Relaxed structures from a DFT study of interstitial Fe in SiC (P63mc)

They can include metastable forms and reference structures, such as a clean host or a free molecule. Learned potentials proposed many of the starting structures, and made any amorphous part.

A periodic cell (C48FeSi48, charge +4, net moment 2 μB), relaxed in HSE06 with forces of up to 0.17 eV/Å left:
97
Lattice="0 0 10.0772 9.2335 5.3309 0 0 10.6619 0" pbc="T T T"
Fe 1.584 0.922 1.272
C 1.532 2.689 1.897
C 0.002 5.321 1.878
C 3.096 5.321 1.88
C 6.171 5.337 1.883
C 1.551 7.955 1.881
C 4.618 7.989 1.879
C 7.672 8.012 1.883
C 3.101 10.631 1.89
C 6.163 10.667 1.88
C 4.662 13.343 1.883
C 7.715 13.321 1.882
C 9.217 15.968 1.892
Si 1.552 4.5 2.532
Si 4.642 4.461 2.531
Si 0.005 7.094 2.529
Si 3.103 7.091 2.529
Si 6.152 7.103 2.53
Si 4.681 9.74 2.534
Si 7.7 9.789 2.529
Si 6.193 12.436 2.531
Si 7.672 15.08 2.54
Si 9.119 7.17 2.625
Si 1.548 9.634 2.619
Si 3.231 12.506 2.636
C 1.55 4.439 4.407
C 4.631 4.44 4.412
C 0.014 7.103 4.41
C 3.09 7.102 4.41
C 6.166 7.106 4.412
C 4.628 9.771 4.409
C 7.704 9.771 4.411
C 6.171 12.438 4.412
C 7.704 15.1 4.417
C 0.002 1.777 4.455
C 1.55 9.763 4.452
C 3.104 12.443 4.458
Si 0.002 5.33 5.04
Si 3.093 5.328 5.04
Si 6.161 5.331 5.044
Si 4.624 7.985 5.041
Si 6.17 10.663 5.041
Si 7.707 13.317 5.044
Si 1.547 2.677 5.053
Si 1.549 7.965 5.058
Si 7.678 8.007 5.06
Si 3.1 10.648 5.056
Si 4.655 13.339 5.064
Si 9.229 15.981 5.055
C 1.555 2.669 6.938
C 0.016 5.333 6.917
C 3.094 5.334 6.917
C 6.169 5.329 6.922
C 1.555 7.986 6.93
C 4.636 7.993 6.919
C 7.703 7.998 6.931
C 0.011 10.656 6.941
C 3.101 10.656 6.94
C 6.176 10.659 6.918
C 4.644 13.332 6.934
C 7.709 13.324 6.922
Si 3.11 3.568 7.532
Si 7.691 6.223 7.541
Si 0.012 8.863 7.541
Si 3.097 8.86 7.535
Si 9.23 8.899 7.533
Si 1.555 11.546 7.501
Si 4.654 11.555 7.534
Si 1.553 6.21 7.555
Si 4.631 6.217 7.551
Si 6.163 8.886 7.556
Si 7.709 11.549 7.551
Si 6.179 14.219 7.561
C 3.123 3.579 9.431
C 1.556 6.215 9.448
C 4.636 6.218 9.443
C 7.682 6.23 9.439
C 3.103 8.848 9.434
C 0.012 8.851 9.439
C 6.171 8.886 9.449
C 9.223 8.91 9.431
C 1.548 11.545 9.431
C 4.67 11.561 9.432
C 7.712 11.551 9.443
C 6.174 14.216 9.453
Si 1.557 2.808 9.933
Si 3.227 10.587 9.954
Si 9.137 15.926 9.984
Si 6.155 5.325 10.074
Si 0.011 5.357 10.069
Si 3.103 5.356 10.071
Si 1.556 7.982 10.069
Si 4.654 7.977 10.07
Si 7.701 8.002 10.069
Si 6.2 10.655 10.071
Si 4.645 13.333 10.069
Si 7.698 13.314 10.073

A periodic cell (C48FeSi48, charge +1, net moment 1 μB), relaxed in HSE06:
97
Lattice="0 0 10.0772 9.2335 5.3309 0 0 10.6619 0" pbc="T T T"
Si 1.528 2.646 0.009
Si 3.067 5.319 0.003
Si 6.145 5.329 0
Si 4.601 7.99 0.001
Si 9.221 10.649 0.001
Si 3.054 10.661 0.011
Si 6.141 10.656 0.003
Si 7.689 13.317 0.001
C 1.529 2.641 1.922
C 3.068 5.307 1.895
C 6.147 5.338 1.891
C 1.525 7.905 1.856
C 4.587 7.994 1.893
C 7.612 8.027 1.857
C 9.217 10.635 1.892
C 3.048 10.666 1.927
C 6.13 10.663 1.895
C 7.697 13.314 1.891
C 4.688 13.367 1.857
C 9.192 15.967 1.878
Si 3.227 1.865 2.488
Si 1.524 4.43 2.539
Si 4.622 4.462 2.528
Si 3.074 7.075 2.524
Si 6.113 7.106 2.524
Si 9.074 7.153 2.46
Si 1.496 9.607 2.462
Si 4.599 9.766 2.542
Si 7.665 9.784 2.524
Si 6.176 12.431 2.528
Si 9.211 12.4 2.524
Si 7.668 15.088 2.525
Fe 1.554 11.554 3.276
C 1.532 4.446 4.426
C 4.614 4.443 4.419
C 3.071 7.104 4.416
C 6.151 7.106 4.416
C 9.22 7.099 4.421
C 1.525 9.758 4.424
C 4.618 9.763 4.427
C 7.689 9.766 4.416
C 6.156 12.433 4.419
C 9.231 12.432 4.417
C 7.675 15.091 4.418
C 3.123 1.802 4.45
Si 3.076 5.328 5.048
Si 6.146 5.331 5.046
Si 1.535 7.984 5.046
Si 4.61 7.987 5.048
Si 7.686 7.995 5.044
Si 6.154 10.658 5.049
Si 9.224 10.658 5.048
Si 7.692 13.316 5.046
Si 1.548 2.697 5.074
Si 3.109 10.65 5.074
Si 4.638 13.338 5.064
Si 9.187 15.962 5.076
C 1.533 2.659 6.945
C 3.073 5.322 6.933
C 6.148 5.329 6.93
C 1.533 7.989 6.93
C 4.606 7.989 6.932
C 7.688 7.991 6.928
C 3.07 10.657 6.945
C 6.147 10.659 6.933
C 9.223 10.653 6.932
C 4.62 13.327 6.947
C 7.691 13.319 6.93
C 9.223 15.984 6.945
Si 3.076 3.549 7.57
Si 1.532 6.205 7.555
Si 4.609 6.213 7.565
Si 7.681 6.216 7.563
Si 3.071 8.877 7.567
Si 6.143 8.882 7.555
Si 9.225 8.88 7.567
Si 1.53 11.543 7.568
Si 4.613 11.548 7.571
Si 7.687 11.543 7.565
Si 6.16 14.216 7.562
Si 9.226 14.202 7.563
C 1.53 6.197 9.446
C 6.134 8.885 9.445
C 6.163 14.218 9.45
C 1.522 0.878 9.462
C 3.069 3.542 9.467
C 4.604 6.213 9.46
C 7.681 6.218 9.453
C 3.064 8.881 9.465
C 9.224 8.873 9.463
C 4.602 11.546 9.468
C 7.684 11.54 9.46
C 9.227 14.202 9.454
Si 1.528 7.967 10.048
Si 7.665 7.999 10.048
Si 4.627 13.332 10.051
Si 9.213 15.979 10.067

A periodic cell (C48FeSi48, charge +1, net moment 3 μB), relaxed in HSE06:
97
Lattice="0 0 10.0772 9.2335 5.3309 0 0 10.6619 0" pbc="T T T"
Si 3.071 5.321 0
Si 6.148 5.328 0.001
Si 4.604 7.988 0
Si 6.145 10.659 0
Si 9.222 10.652 0
Si 7.69 13.319 0.001
C 1.529 2.673 1.884
C 3.075 5.313 1.891
C 6.151 5.333 1.892
C 1.53 7.911 1.861
C 4.597 7.989 1.891
C 7.618 8.028 1.861
C 3.081 10.647 1.883
C 9.219 10.646 1.891
C 6.141 10.665 1.89
C 7.696 13.32 1.892
C 4.675 13.359 1.86
C 9.212 15.979 1.887
Si 9.099 7.172 2.449
Si 1.529 9.622 2.448
Si 3.191 12.502 2.443
Si 1.529 4.44 2.523
Si 4.62 4.456 2.526
Si 3.079 7.076 2.524
Si 6.119 7.102 2.525
Si 4.611 9.764 2.523
Si 7.669 9.788 2.524
Si 6.17 12.433 2.526
Si 9.211 12.408 2.525
Si 7.677 15.093 2.527
Fe 1.529 11.543 3.425
C 4.609 4.437 4.417
C 1.529 4.45 4.417
C 3.07 7.097 4.416
C 6.145 7.102 4.417
C 4.62 9.759 4.416
C 7.682 9.77 4.416
C 6.149 12.433 4.418
C 9.225 12.43 4.417
C 7.671 15.089 4.42
C 9.189 7.121 4.452
C 1.529 9.726 4.452
C 3.102 12.451 4.453
Si 3.075 5.326 5.045
Si 6.141 5.328 5.044
Si 4.608 7.983 5.043
Si 6.151 10.659 5.044
Si 9.219 10.659 5.043
Si 7.687 13.313 5.045
Si 1.529 2.719 5.092
Si 1.532 7.967 5.055
Si 7.667 8.002 5.054
Si 3.121 10.624 5.092
Si 4.629 13.332 5.058
Si 9.173 15.956 5.091
C 3.073 5.322 6.929
C 6.148 5.327 6.929
C 1.531 7.983 6.936
C 4.607 7.986 6.928
C 7.68 7.993 6.936
C 6.148 10.659 6.929
C 9.222 10.655 6.928
C 4.613 13.323 6.939
C 7.689 13.32 6.929
C 1.529 2.663 6.954
C 3.073 10.652 6.954
C 9.221 15.983 6.954
Si 3.077 3.553 7.568
Si 1.532 6.203 7.557
Si 4.61 6.212 7.563
Si 7.678 6.217 7.568
Si 3.073 8.867 7.567
Si 6.14 8.884 7.557
Si 9.217 8.886 7.567
Si 1.531 11.544 7.57
Si 4.618 11.546 7.568
Si 7.687 11.545 7.563
Si 6.157 14.214 7.559
Si 9.226 14.2 7.568
C 1.531 6.197 9.446
C 6.134 8.886 9.446
C 6.162 14.217 9.448
C 3.075 3.546 9.459
C 4.609 6.213 9.457
C 7.684 6.218 9.458
C 3.066 8.872 9.457
C 9.218 8.878 9.457
C 1.531 11.544 9.461
C 4.61 11.549 9.459
C 7.686 11.544 9.458
C 9.229 14.204 9.459
Si 4.627 13.332 10.05
Si 1.528 2.661 10.069
Si 1.53 7.967 10.05
Si 7.666 8 10.05
Si 3.07 10.652 10.069
Si 9.223 15.985 10.069

A periodic cell (C48FeSi48, charge +3, net moment 5 μB), relaxed in DD-RSH-CAM:
97
Lattice="0 0 10.0772 9.2335 5.3309 0 0 10.6619 0" pbc="T T T"
Fe 1.555 11.549 1.256
C 1.553 2.703 1.899
C 0.005 5.322 1.883
C 3.099 5.324 1.883
C 6.172 5.339 1.883
C 1.552 7.952 1.882
C 4.62 7.99 1.883
C 7.672 8.015 1.883
C 3.126 10.64 1.898
C 6.169 10.669 1.883
C 4.668 13.347 1.883
C 7.718 13.322 1.883
C 9.213 15.971 1.9
Si 1.553 4.497 2.538
Si 4.64 4.459 2.529
Si 0.002 7.087 2.528
Si 3.101 7.088 2.528
Si 6.147 7.105 2.528
Si 4.679 9.743 2.539
Si 7.697 9.789 2.528
Si 6.19 12.436 2.529
Si 7.66 15.074 2.539
Si 9.11 7.182 2.634
Si 1.55 9.614 2.634
Si 3.228 12.516 2.635
C 1.553 4.443 4.415
C 4.631 4.442 4.414
C 0.013 7.104 4.413
C 3.092 7.105 4.413
C 6.168 7.106 4.413
C 4.633 9.77 4.415
C 7.708 9.771 4.413
C 6.171 12.437 4.414
C 7.705 15.1 4.415
C 0.003 1.781 4.46
C 1.553 9.759 4.459
C 3.104 12.444 4.46
Si 0.009 5.332 5.04
Si 3.098 5.333 5.04
Si 6.165 5.333 5.04
Si 4.631 7.988 5.04
Si 6.177 10.663 5.04
Si 7.71 13.319 5.04
Si 1.554 2.682 5.053
Si 1.553 7.964 5.061
Si 7.682 8.01 5.061
Si 3.109 10.651 5.053
Si 4.659 13.342 5.062
Si 9.231 15.981 5.053
C 1.554 2.672 6.936
C 0.015 5.333 6.921
C 3.093 5.334 6.921
C 6.166 5.327 6.921
C 1.554 7.983 6.932
C 4.635 7.993 6.921
C 7.7 8 6.933
C 0.007 10.655 6.936
C 3.101 10.656 6.936
C 6.175 10.658 6.921
C 4.642 13.332 6.934
C 7.706 13.323 6.921
Si -0.001 3.567 7.532
Si 3.111 3.568 7.532
Si 4.632 6.219 7.55
Si 7.689 6.225 7.532
Si 0.011 8.861 7.532
Si 3.098 8.861 7.533
Si 1.555 11.548 7.494
Si 7.711 11.549 7.55
Si 4.655 11.556 7.533
Si 1.555 6.209 7.556
Si 6.164 8.887 7.556
Si 6.179 14.219 7.556
C 3.123 3.582 9.432
C 4.633 6.219 9.446
C 7.671 6.229 9.432
C 0.006 8.845 9.432
C 3.104 8.845 9.432
C 9.221 8.912 9.432
C 1.556 11.549 9.406
C 7.711 11.549 9.446
C 4.673 11.561 9.432
C 1.555 6.217 9.453
C 6.171 8.885 9.454
C 6.173 14.215 9.454
Si 1.555 2.821 9.951
Si 3.23 10.582 9.951
Si 9.113 15.913 9.951
Si 6.145 5.323 10.073
Si 0.007 5.354 10.073
Si 3.101 5.355 10.073
Si 1.554 7.982 10.068
Si 4.65 7.976 10.073
Si 7.699 8.001 10.068
Si 6.197 10.654 10.073
Si 4.643 13.332 10.068
Si 7.692 13.306 10.072

A periodic cell (C48FeSi48, net moment 2 μB), relaxed in DD-RSH-CAM with forces of up to 0.21 eV/Å left:
97
Lattice="0 0 10.0772 9.2335 5.3309 0 0 10.6619 0" pbc="T T T"
Si 4.609 2.662 0.006
Si 3.075 5.338 0.014
Si 6.14 5.327 0.009
Si 1.539 7.996 0.009
Si 4.621 7.991 0.015
Si 7.692 7.998 0.009
Si 6.16 10.657 0.013
Si 9.23 10.67 0.015
Si 7.683 13.317 0.009
Fe 1.425 0.822 1.337
C 4.632 2.675 1.892
C 1.541 2.776 1.927
C -0.001 5.345 1.901
C 3.085 5.342 1.899
C 6.146 5.328 1.898
C 9.149 5.285 1.922
C 1.544 7.956 1.897
C 4.627 7.989 1.901
C 7.661 8.023 1.897
C 3.177 10.611 1.929
C 6.169 10.663 1.899
C 7.687 13.322 1.897
Si 4.609 4.447 2.528
Si 7.659 4.423 2.537
Si 1.543 4.481 2.537
Si 3.094 7.102 2.532
Si 6.147 7.099 2.531
Si 4.652 9.758 2.538
Si 7.698 9.791 2.532
Si 6.154 12.431 2.528
Si 9.221 12.437 2.531
Si 3.123 1.802 2.556
Si 9.166 7.219 2.605
Si 1.602 9.663 2.603
C 3.078 1.778 4.431
C 4.612 4.443 4.422
C 7.684 4.437 4.424
C 1.539 4.467 4.427
C 3.083 7.11 4.427
C 6.158 7.103 4.426
C 4.637 9.762 4.428
C 7.698 9.777 4.427
C 6.153 12.436 4.422
C 9.23 12.445 4.426
C 9.225 7.121 4.46
C 1.545 9.76 4.458
Si 1.543 2.687 5.04
Si 4.619 2.667 5.048
Si 6.151 5.327 5.047
Si 9.225 5.327 5.038
Si 3.098 10.655 5.04
Si 7.688 13.326 5.047
Si 0 5.338 5.052
Si 3.08 5.336 5.052
Si 1.542 7.982 5.062
Si 4.623 7.993 5.053
Si 7.683 8.007 5.063
Si 6.16 10.662 5.051
C 1.538 2.675 6.919
C 4.618 2.667 6.932
C 3.077 5.333 6.938
C 6.15 5.329 6.931
C 9.229 5.329 6.922
C 1.54 7.988 6.941
C 4.616 7.991 6.94
C 7.687 8.002 6.941
C 3.086 10.657 6.919
C 6.157 10.661 6.937
C 9.228 10.665 6.939
C 7.689 13.324 6.931
Si 1.547 0.893 7.527
Si 7.686 6.222 7.548
Si 9.231 14.207 7.548
Si 3.08 3.555 7.558
Si 6.155 3.554 7.567
Si 1.538 6.214 7.572
Si 4.615 6.217 7.57
Si 3.079 8.883 7.562
Si 6.15 8.888 7.572
Si 9.232 8.887 7.562
Si 4.619 11.552 7.558
Si 7.691 11.551 7.57
C 1.537 0.889 9.358
C 7.661 6.228 9.438
C 9.223 14.183 9.438
C 3.089 3.568 9.451
C 6.152 3.552 9.462
C 1.538 6.22 9.464
C 4.612 6.22 9.462
C 3.082 8.871 9.457
C 6.154 8.885 9.464
C 9.223 8.896 9.457
C 7.692 11.548 9.462
C 4.633 11.554 9.451
Si 9.17 5.295 9.961
Si 1.543 2.716 10.052
Si 3.122 10.641 10.054

A periodic cell (C48FeSi48, charge -1, net moment 1 μB), relaxed in DD-RSH-CAM with forces of up to 0.21 eV/Å left:
97
Lattice="0 0 10.0772 9.2335 5.3309 0 0 10.6619 0" pbc="T T T"
Si 4.606 2.66 0.017
Si 0.001 5.339 0.017
Si 3.079 5.339 0.017
Si 6.146 5.33 0.015
Si 1.54 8.008 0.014
Si 4.623 7.996 0.018
Si 7.701 7.995 0.012
Si 6.161 10.659 0.017
Si 7.688 13.32 0.016
Fe 1.512 0.875 1.306
C 4.627 2.672 1.902
C 1.523 2.792 1.915
C 3.083 5.348 1.903
C 6.14 5.327 1.901
C 9.122 5.284 1.879
C 0 5.35 1.902
C 1.541 7.979 1.902
C 4.633 7.985 1.902
C 7.678 8.009 1.901
C 3.192 10.589 1.928
C 6.175 10.659 1.903
C 7.685 13.315 1.903
Si 4.605 4.446 2.528
Si 7.665 4.428 2.524
Si 1.537 4.479 2.532
Si 3.088 7.114 2.528
Si 6.155 7.096 2.526
Si 4.653 9.753 2.536
Si 7.706 9.781 2.526
Si 6.152 12.427 2.53
Si 9.224 12.443 2.527
Si 9.194 7.155 2.591
Si 1.573 9.726 2.578
Si 3.104 12.446 2.553
C 3.077 1.778 4.435
C 4.606 4.44 4.425
C 7.672 4.429 4.422
C 1.536 4.465 4.428
C 3.08 7.113 4.425
C 6.157 7.1 4.425
C 1.532 9.764 4.444
C 4.635 9.76 4.431
C 7.7 9.773 4.424
C 6.148 12.431 4.425
C 9.227 12.444 4.425
C 9.222 7.108 4.451
Si 1.538 2.679 5.037
Si 4.615 2.664 5.05
Si 3.075 5.339 5.049
Si 6.147 5.324 5.047
Si 9.216 5.32 5.037
Si 3.087 10.654 5.036
Si 7.684 13.323 5.047
Si -0.001 5.338 5.051
Si 1.538 7.989 5.054
Si 4.623 7.992 5.052
Si 7.686 8 5.056
Si 6.161 10.656 5.051
C 1.536 2.673 6.921
C 4.617 2.666 6.934
C 3.076 5.334 6.936
C 6.147 5.328 6.934
C 9.22 5.324 6.918
C 1.539 7.989 6.935
C 4.618 7.993 6.939
C 7.687 8.001 6.935
C 3.081 10.657 6.922
C 6.157 10.66 6.937
C 9.23 10.667 6.939
C 7.688 13.323 6.934
Si 1.532 0.886 7.539
Si 3.08 3.556 7.56
Si 6.154 3.553 7.573
Si 1.539 6.218 7.576
Si 4.614 6.219 7.574
Si 7.686 6.223 7.555
Si 3.077 8.882 7.564
Si 6.153 8.886 7.576
Si 9.229 8.887 7.562
Si 7.692 11.55 7.574
Si 4.618 11.551 7.562
Si 9.232 14.207 7.555
C 1.517 0.888 9.36
C 3.1 3.575 9.446
C 7.666 6.229 9.44
C 4.639 11.558 9.449
C 9.227 14.184 9.44
C 6.155 3.553 9.467
C 1.543 6.225 9.469
C 4.616 6.222 9.465
C 3.087 8.872 9.453
C 6.16 8.887 9.468
C 9.225 8.902 9.452
C 7.694 11.549 9.465
Si 9.159 15.944 10.022
Si 1.557 2.727 10.05
Si 3.129 10.646 10.065

A periodic cell (C48FeSi48, charge +4, net moment 2 μB), relaxed in DD-RSH-CAM with forces of up to 0.17 eV/Å left:
97
Lattice="0 0 10.0772 9.2335 5.3309 0 0 10.6619 0" pbc="T T T"
Fe 1.604 0.926 1.294
C 1.539 2.727 1.912
C 0.003 5.326 1.88
C 3.096 5.327 1.882
C 6.164 5.338 1.882
C 1.55 7.955 1.882
C 4.622 7.988 1.881
C 7.671 8.013 1.884
C 3.139 10.621 1.906
C 6.169 10.666 1.882
C 4.67 13.348 1.885
C 7.712 13.318 1.881
C 9.189 15.952 1.888
Si 1.553 4.493 2.534
Si 4.641 4.461 2.53
Si 0.006 7.092 2.524
Si 3.103 7.092 2.525
Si 6.152 7.105 2.525
Si 4.676 9.743 2.533
Si 7.703 9.788 2.525
Si 6.194 12.434 2.529
Si 7.674 15.081 2.527
Si 9.12 7.162 2.622
Si 1.537 9.637 2.617
Si 3.232 12.509 2.639
C 1.55 4.446 4.416
C 4.628 4.442 4.415
C 0.011 7.106 4.412
C 3.09 7.105 4.412
C 6.167 7.105 4.413
C 4.633 9.767 4.415
C 7.706 9.772 4.413
C 6.169 12.435 4.415
C 7.697 15.097 4.411
C 0.001 1.778 4.457
C 1.549 9.762 4.454
C 3.106 12.445 4.466
Si 0.006 5.334 5.04
Si 3.093 5.333 5.042
Si 6.164 5.331 5.042
Si 4.628 7.988 5.04
Si 6.172 10.662 5.041
Si 7.706 13.322 5.042
Si 9.227 15.98 5.048
Si 1.548 2.68 5.053
Si 1.55 7.971 5.056
Si 7.684 8.007 5.059
Si 3.102 10.65 5.054
Si 4.654 13.341 5.067
C 1.552 2.668 6.933
C 0.013 5.333 6.92
C 3.092 5.332 6.922
C 6.166 5.327 6.923
C 1.553 7.984 6.93
C 4.635 7.99 6.92
C 7.7 7.997 6.931
C 0.002 10.651 6.924
C 3.098 10.654 6.933
C 6.173 10.657 6.922
C 4.642 13.33 6.936
C 7.706 13.322 6.923
Si 3.105 3.562 7.537
Si 7.696 6.221 7.541
Si 0.012 8.868 7.54
Si 3.095 8.862 7.535
Si 9.232 8.895 7.534
Si 1.544 11.541 7.511
Si 4.647 11.553 7.537
Si 1.553 6.21 7.556
Si 4.631 6.216 7.552
Si 6.163 8.885 7.557
Si 7.709 11.549 7.551
Si 6.178 14.218 7.561
C 3.124 3.578 9.432
C 1.556 6.214 9.45
C 4.634 6.217 9.445
C 7.682 6.228 9.435
C 3.103 8.847 9.431
C 0.01 8.852 9.434
C 9.222 8.91 9.429
C 1.541 11.539 9.382
C 7.71 11.549 9.445
C 4.671 11.56 9.432
C 6.17 8.884 9.451
C 6.176 14.216 9.453
Si 1.558 2.79 9.939
Si 3.209 10.598 9.949
Si 9.153 15.934 9.99
Si 3.104 5.35 10.072
Si 6.16 5.327 10.073
Si 0.013 5.351 10.07
Si 1.557 7.984 10.067
Si 4.652 7.979 10.071
Si 7.705 7.999 10.068
Si 6.197 10.656 10.072
Si 4.647 13.332 10.07
Si 7.704 13.314 10.072

A periodic cell (C48FeSi48, charge +4, net moment 4 μB), relaxed in DD-RSH-CAM with forces of up to 0.11 eV/Å left:
97
Lattice="0 0 10.0772 9.2335 5.3309 0 0 10.6619 0" pbc="T T T"
Fe 1.561 11.553 1.262
C 1.55 2.706 1.902
C 0.005 5.322 1.882
C 3.1 5.321 1.882
C 6.173 5.339 1.881
C 1.554 7.95 1.882
C 4.621 7.989 1.882
C 7.67 8.018 1.881
C 3.128 10.636 1.9
C 6.167 10.671 1.881
C 4.668 13.347 1.88
C 7.719 13.323 1.882
C 9.215 15.971 1.899
Si 1.555 4.497 2.538
Si 4.645 4.461 2.528
Si 0.006 7.089 2.528
Si 3.106 7.086 2.527
Si 6.151 7.107 2.528
Si 4.682 9.744 2.538
Si 7.698 9.794 2.527
Si 6.194 12.439 2.528
Si 7.665 15.077 2.537
Si 9.113 7.186 2.631
Si 1.555 9.615 2.63
Si 3.231 12.516 2.633
C 1.552 4.441 4.413
C 4.634 4.442 4.411
C 0.014 7.104 4.412
C 3.092 7.1 4.411
C 6.167 7.107 4.412
C 4.63 9.77 4.413
C 7.704 9.775 4.411
C 6.172 12.439 4.411
C 7.709 15.103 4.412
C 0.002 1.782 4.456
C 1.552 9.758 4.456
C 3.102 12.443 4.456
Si 0.003 5.329 5.042
Si 3.092 5.326 5.042
Si 6.162 5.331 5.042
Si 4.624 7.987 5.042
Si 6.166 10.663 5.042
Si 7.705 13.319 5.042
Si 1.548 2.679 5.057
Si 1.55 7.961 5.061
Si 7.677 8.01 5.06
Si 3.102 10.649 5.056
Si 4.652 13.339 5.062
Si 9.23 15.982 5.056
C 1.555 2.673 6.936
C 0.015 5.334 6.919
C 3.096 5.332 6.919
C 6.171 5.329 6.918
C 1.556 7.982 6.929
C 4.637 7.99 6.919
C 7.7 8.002 6.928
C 0.009 10.656 6.935
C 3.101 10.655 6.936
C 6.175 10.66 6.919
C 4.644 13.332 6.929
C 7.71 13.324 6.919
Si 3.108 3.563 7.537
Si 7.688 6.225 7.538
Si 0.011 8.861 7.538
Si 3.094 8.858 7.537
Si 9.227 8.896 7.537
Si 1.551 11.547 7.5
Si 4.649 11.555 7.537
Si 1.551 6.206 7.558
Si 4.63 6.214 7.554
Si 6.159 8.887 7.558
Si 7.705 11.548 7.554
Si 6.176 14.217 7.558
C 3.123 3.578 9.432
C 1.556 6.211 9.45
C 4.634 6.217 9.444
C 7.676 6.231 9.432
C 0.01 8.846 9.432
C 3.103 8.844 9.431
C 6.166 8.888 9.45
C 9.22 8.911 9.431
C 1.555 11.549 9.407
C 4.67 11.561 9.432
C 7.711 11.55 9.444
C 6.179 14.218 9.449
Si 1.555 2.819 9.954
Si 3.228 10.582 9.955
Si 9.12 15.916 9.959
Si 6.151 5.327 10.074
Si 0.01 5.355 10.075
Si 3.105 5.354 10.075
Si 1.557 7.978 10.069
Si 4.652 7.976 10.074
Si 7.696 8.005 10.069
Si 6.198 10.658 10.074
Si 4.651 13.336 10.067
Si 7.699 13.309 10.074

A periodic cell (C48FeSi48, charge +1, net moment 1 μB), relaxed in DD-RSH-CAM:
97
Lattice="0 0 10.0772 9.2335 5.3309 0 0 10.6619 0" pbc="T T T"
Si 1.529 2.651 0.005
Si 3.07 5.319 0.003
Si 6.146 5.329 0.001
Si 4.602 7.989 0.002
Si 3.061 10.658 0.005
Si 6.144 10.658 0.003
Si 9.221 10.65 0.002
Si 7.69 13.317 0.001
C 1.53 2.654 1.911
C 3.071 5.308 1.894
C 6.149 5.338 1.892
C 1.527 7.903 1.856
C 4.589 7.991 1.893
C 7.61 8.029 1.857
C 9.217 10.638 1.893
C 3.063 10.657 1.911
C 6.134 10.665 1.894
C 7.699 13.316 1.891
C 4.688 13.366 1.856
C 9.199 15.97 1.882
Si 1.526 4.434 2.534
Si 4.623 4.46 2.527
Si 3.075 7.074 2.525
Si 6.114 7.105 2.525
Si 9.076 7.162 2.458
Si 1.509 9.605 2.459
Si 4.604 9.764 2.535
Si 7.665 9.785 2.525
Si 6.176 12.433 2.527
Si 9.211 12.401 2.525
Si 3.222 12.52 2.475
Si 7.672 15.09 2.525
Fe 1.545 0.891 3.292
C 3.117 1.799 4.449
C 1.53 4.449 4.424
C 4.612 4.442 4.419
C 3.068 7.102 4.417
C 6.147 7.105 4.417
C 9.205 7.108 4.431
C 1.525 9.747 4.431
C 4.619 9.761 4.424
C 7.686 9.767 4.417
C 6.153 12.433 4.419
C 9.228 12.431 4.417
C 7.673 15.09 4.419
Si 3.075 5.328 5.048
Si 6.144 5.33 5.046
Si 4.608 7.986 5.048
Si 6.153 10.659 5.048
Si 9.221 10.657 5.048
Si 7.69 13.315 5.046
Si 1.54 2.703 5.078
Si 1.532 7.978 5.051
Si 7.676 7.997 5.051
Si 3.112 10.642 5.078
Si 4.635 13.337 5.063
Si 9.183 15.962 5.078
C 1.532 2.661 6.947
C 3.072 5.322 6.932
C 6.148 5.329 6.93
C 1.532 7.986 6.934
C 4.604 7.988 6.932
C 7.684 7.993 6.934
C 3.072 10.655 6.948
C 6.146 10.659 6.932
C 9.222 10.652 6.932
C 4.618 13.326 6.944
C 7.691 13.319 6.93
C 9.222 15.984 6.946
Si 3.076 3.55 7.57
Si 1.531 6.204 7.557
Si 4.609 6.213 7.564
Si 7.681 6.216 7.565
Si 3.07 8.874 7.568
Si 6.14 8.883 7.557
Si 9.222 8.88 7.568
Si 1.531 11.543 7.567
Si 4.614 11.548 7.57
Si 7.687 11.543 7.564
Si 6.16 14.216 7.56
Si 9.226 14.202 7.565
C 1.531 6.196 9.447
C 6.133 8.886 9.447
C 6.164 14.218 9.449
C 3.071 3.544 9.465
C 4.606 6.213 9.459
C 7.683 6.218 9.456
C 3.066 8.878 9.463
C 9.223 8.875 9.463
C 1.526 11.541 9.461
C 4.606 11.547 9.465
C 7.686 11.542 9.459
C 9.228 14.203 9.456
Si 1.529 7.966 10.048
Si 7.665 8 10.048
Si 4.628 13.332 10.049
Si 9.217 15.981 10.068
